DFT (PBEsol) predicts that NbW6Al [No. 123] has a DOS within ~0.2 eV of EF of 0.732 states/eV per atom.

revTPSS predicts that PtNiCu2Al6 [No. 156] has a DOS within ~0.2 eV of EF of 0.196 states/eV per atom.

MS2 gives LaFeCN [P4/nmm] (at 10 GPa) a DOS within ~0.2 eV of EF of 0.376 states/eV per atom.

hybrid DFT (HSE06) predicts that PtAg2Au2 [Cm] (on the lattice of PtCd2Ag2) has a DOS within ~0.2 eV of EF of 0.252 states/eV per atom.

DFT (LDA) predicts that W2VS3Se3 [No. 8] (+3% biaxial strain in the (100) plane, other dimensions held) has a DOS within ~0.2 eV of EF of 0.366 states/eV per atom.

DFT (LDA) predicts that ReNiZn4Cd2 [No. 123] has a DOS within ~0.2 eV of EF of 0.418 states/eV per atom.

LAK predicts that Rh5Pd [No. 164] has a DOS within ~0.2 eV of EF of 1.391 states/eV per atom.

hybrid DFT (HSE06) gives TiSi [P4/mmm] a DOS within ~0.2 eV of EF of 0.350 states/eV per atom.

DFT (PBEsol) gives Co4Cu5Ni [No. 10] (+1.6% uniaxial strain along [100], other dimensions held) a DOS within ~0.2 eV of EF of 1.116 states/eV per atom, a spin polarisation near the Fermi level of -66.12 %, a highest spin moment of any atom of 1.668 μB, an E_strained − E_unstrained of 2.381 meV atom⁻¹ and a uniaxial stress (+ tensile, − compressive) of 4.630 GPa.

hybrid DFT (HSE06) gives Rh7Ag [No. 225] (+2.4% biaxial strain in the (001) plane, other dimensions held) a DOS within ~0.2 eV of EF of 0.933 states/eV per atom, an E_strained − E_unstrained of 25.98 meV atom⁻¹ and an average of the two in-plane principal stresses (tension taken as positive) of 11.68 GPa.

r²SCAN+rVV10 gives MnBiO3 [No. 221] a DOS within ~0.2 eV of EF of 0.172 states/eV per atom, a spin polarisation near the Fermi level of 33.37 % and a highest spin moment of any atom of 3.385 μB. Experimentally, MnBiO3 (monoclinic perovskite, C2) has an ordered moment of 3.2 μB (for Mn, 20 K, neutron powder diffraction).

r²SCAN+rVV10 predicts that HfPt2Se5Te [No. 156] (-0.75% biaxial strain in the (0001) plane) (remark: doubtful: the average over energy may be far from the value at the Fermi level itself, and can even change the other way) has a DOS within ~0.2 eV of EF of 0.105 states/eV per atom.

TM predicts that UPt [Cmcm] (+3.6% biaxial strain in the (001) plane) has a DOS within ~0.2 eV of EF of 1.829 states/eV per atom, an avg. Fermi velocity vF of 1.773 10⁵ m/s and a spin polarisation near the Fermi level of 37.60 %.

DFT (PBEsol) gives TiMoMn4 [No. 216] (+1.6% biaxial strain in the (001) plane, other dimensions held) (remark: doubtful: the average over energy may be far from the value at the Fermi level itself, and can even change the other way) a DOS within ~0.2 eV of EF of 1.659 states/eV per atom.

MS0 predicts that Sc2InS [No. 166] (-3% uniaxial strain along [1-100]) has a DOS within ~0.2 eV of EF of 0.471 states/eV per atom and an avg. Fermi velocity vF of 4.325 10⁵ m/s.

DFT (PBEsol) gives TaRuPd4 [F-43m] (on the lattice of TaRuNi4) a DOS within ~0.2 eV of EF of 0.765 states/eV per atom, a Voigt–Reuss–Hill shear modulus of 238.4 GPa, a Young's modulus (Voigt–Reuss–Hill average) of 641.4 GPa, a c11 of 968.5 GPa, a c12 of 551.5 GPa and a c44 of 260.7 GPa.

DFT (PBEsol) predicts that Mn6FeInO2 [No. 225] has a DOS within ~0.2 eV of EF of 0.673 states/eV per atom, a spin polarisation near the Fermi level of -25.63 %, a Voigt–Reuss–Hill shear modulus of 48.95 GPa, a Young's modulus (Voigt–Reuss–Hill average) of 130.3 GPa, a c11 of 185.0 GPa and a c12 of 100.8 GPa.

DFT (LDA) predicts that PtRhNiAl3 [P4mm] (+2.4% uniaxial strain along [110]) has a DOS within ~0.2 eV of EF of 0.447 states/eV per atom.

DFT (r2SCAN) gives Mn6ZnSnN2 [No. 123] (+3% uniaxial strain along [100], other dimensions held) a DOS within ~0.2 eV of EF of 0.534 states/eV per atom, a spin polarisation near the Fermi level of -45.88 %, a highest spin moment of any atom of 3.612 μB, an E_strained − E_unstrained of 6.859 meV atom⁻¹ and a uniaxial stress (+ tensile, − compressive) of 5.418 GPa.

r²SCAN+D3(BJ) predicts that Cu2CrCl6 [R3] has a DOS within ~0.2 eV of EF of 0.891 states/eV per atom and a highest spin moment of any atom of 2.941 μB.

hybrid DFT (HSE06) gives Ta2W3Mo2 [No. 166] a DOS within ~0.2 eV of EF of 0.313 states/eV per atom, a Voigt–Reuss–Hill shear modulus of 126.2 GPa, a Young's modulus (Voigt–Reuss–Hill average) of 329.8 GPa, a c11 of 452.9 GPa, a c12 of 189.3 GPa and a c13 of 222.6 GPa.

WC gives Ba2PbAl [No. 160] a DOS within ~0.2 eV of EF of 0.738 states/eV per atom and an avg. Fermi velocity vF of 3.469 10⁵ m/s.

PBEsol+SOC predicts that Mn4RhPt [No. 216] (remark: not the ground state) has a DOS within ~0.2 eV of EF of 1.528 states/eV per atom, a highest spin moment of any atom of 1.047 μB and a magnitude of the largest atomic orbital magnetic moment of 0.028 μB.

DFT (PBEsol) predicts that Cu5Zn4In [No. 123] (+1.6% uniaxial strain along [110]) has a DOS within ~0.2 eV of EF of 0.235 states/eV per atom and a uniaxial stress (+ tensile, − compressive) of 1.591 GPa.